Within r²SCAN with HSE06 band edges, the point defect Li$_{\mathrm{Ca}}$ in CaZn$_{3}$O$_{4}$ (Cm) is found to have an emission FWHM at 300 K for electron capture in charge state 0 of 0.56 eV. Mg vacancy in Mg2ZnO3 (P-3m1) was studied in r²SCAN with HSE06 band edges, where its emission FWHM at 300 K for electron capture in charge state -1 equals 0.71 eV. The point defect W$_{\mathrm{Ta}}$ in beta-TaON (P2$_{1}$/c) was studied in r²SCAN with HSE06 band edges, where its photoluminescence linewidth at 300 K for recombination of a valence-band hole with the defect in charge state 0 equals 0.45 eV. The point defect Cr$_{\mathrm{Mg}}$ in ordered Mg$_{0.75}$Hg$_{0.25}$Se (P$\bar{4}$3m) was studied in r²SCAN+rVV10 with HSE06 band edges, where its emission FWHM at 300 K for electron capture in charge state +1 equals 0.34 eV. Within r²SCAN+rVV10 with HSE06 band edges, the point defect V$_{\mathrm{Cd}}$ in Cd$_{3}$BeSe$_{4}$ (P$\bar{4}$3m) (remark: further charges may be stable) is found to have an emission FWHM at 300 K for electron capture in charge state -1 of 0.36 eV. V on Zn's site in Zn2TeSe (P3m1) (site 1b at 1/3 2/3 0.47) was studied in r²SCAN+rVV10 with HSE06 band edges, where its emission FWHM at 300 K for electron capture in charge state +1 equals 0.28 eV. The point defect P$_{\mathrm{i}}$ in chalcopyrite BeSnP$_{2}$ was studied in r²SCAN with HSE06 band edges, where its photoluminescence linewidth at 300 K for recombination of a valence-band hole with the defect in charge state -1 equals 0.28 eV. Within r²SCAN with HSE06 band edges, the point defect V$_{\mathrm{Ho}}$ in huntite-type HoAl$_{3}$(BO$_{3}$)$_{4}$ is found to have an emission FWHM at 300 K for electron capture in charge state -2 of 0.90 eV. Within r²SCAN with HSE06 band edges, the point defect Pb$_{\mathrm{Bi}}$ in γ-Bi$_{2}$WO$_{6}$ (site 4a at 0.02 0.08 0) is found to have an emission FWHM at 300 K for electron capture in charge state 0 of 0.60 eV. Within r²SCAN+rVV10 with HSE06 band edges, Co on Te's site in Bi2WO4(TeO3)2 (C2/c) (remark: further charges may be stable) is found to have a photoluminescence linewidth at 300 K for recombination of a valence-band hole with the defect in charge state -2 of 0.57 eV. Within r²SCAN+rVV10 with HSE06 band edges, S on In's site in In2Se2S (I41md) (remark: From another starting structure this defect rearranged the whole cell, so a lower form exists, its energies are upper limits, and its levels may be wrong) is found to have an emission FWHM at 300 K for electron capture in charge state 0 of 0.37 eV. Within r²SCAN with HSE06 band edges, Li on Sr's site in SrTeO4 (Pbcn) is found to have an emission FWHM at 300 K for electron capture in charge state 0 of 0.75 eV. Cl on O's site in BiScO3 (R3c) was studied in r²SCAN with HSE06 band edges (remark: further charges may be stable), where its photoluminescence linewidth at 300 K for recombination of a valence-band hole with the defect in charge state -1 equals 0.53 eV. Within r²SCAN+rVV10 with HSE06 band edges, the point defect Br$_{\mathrm{Te}}$ in InGa$_{2}$Te$_{3}$ (C2/m) (site 4i at 0.47 0 0.68) is found to have an emission FWHM at 300 K for electron capture in charge state 0 of 0.36 eV. The point defect Pr$_{\mathrm{Ca}}$ in CaMgSe$_{2}$ (R$\bar{3}$m) was studied in r²SCAN with HSE06 band edges (remark: further charges may be stable), where its photoluminescence linewidth at 300 K for recombination of a valence-band hole with the defect in charge state 0 equals 0.33 eV. Within r²SCAN+rVV10 with HSE06 band edges, the point defect S$_{\mathrm{As}}$ in Ba$_{3}$As$_{14}$ (P2$_{1}$/c) (site 4e at 0.39 0.56 0.82) is found to have a photoluminescence linewidth at 300 K for recombination of a valence-band hole with the defect in charge state 0 of 0.36 eV. The point defect V$_{\mathrm{N}}$ in Sr$_{2}$PO$_{3}$N (Pnma) was studied in r²SCAN with HSE06 band edges, where its photoluminescence linewidth at 300 K for recombination of a valence-band hole with the defect in charge state 0 equals 0.69 eV. The point defect N$_{\mathrm{O}}$ in ordered BaZr$_{0.5}$Ti$_{0.5}$O$_{3}$ (Fm$\bar{3}$m) was studied in r²SCAN with HSE06 band edges, where its emission FWHM at 300 K for electron capture in charge state 0 equals 0.67 eV. Within HSE, the point defect Mg$_{\mathrm{Li}}$ in ordered LiTa$_{0.125}$Nb$_{0.875}$O$_{3}$ (R3) (site 9b at 0.17 0.83 0.33) (remark: further charges may be stable) is found to have a photoluminescence linewidth at 300 K for recombination of a valence-band hole with the defect in charge state 0 of 0.58 eV. Within r²SCAN+rVV10 with HSE06 band edges, Sb on Se's site in CsAs2Se3 (Pnma) (site 4c at 0.09 0.25 0.59) is found to have an emission FWHM at 300 K for electron capture in charge state 0 of 0.29 eV. Within r²SCAN with HSE06 band edges, the point defect C$_{\mathrm{N}}$ in BaSi$_{2}$O$_{2}$N$_{2}$ (Pbcn) is found to have a photoluminescence linewidth at 300 K for recombination of a valence-band hole with the defect in charge state -1 of 0.73 eV. Within HSE, the point defect Zr$_{\mathrm{Li}}$ in ferroelectric LiNbO$_{3}$ is found to have a photoluminescence linewidth at 300 K for recombination of a valence-band hole with the defect in charge state +2 of 0.52 eV. Within r²SCAN+rVV10 with HSE06 band edges, Fe on Mg's site in CaMg2Bi2 (P-3m1) is found to have a photoluminescence linewidth at 300 K for recombination of a valence-band hole with the defect in charge state -1 of 0.24 eV. Within r²SCAN with HSE06 band edges, the point defect V$_{\mathrm{Y}}$ in Y$_{3}$CuSiS$_{7}$ (P6$_{3}$) (remark: further charges may be stable) is found to have an emission FWHM at 300 K for electron capture in charge state -2 of 0.32 eV.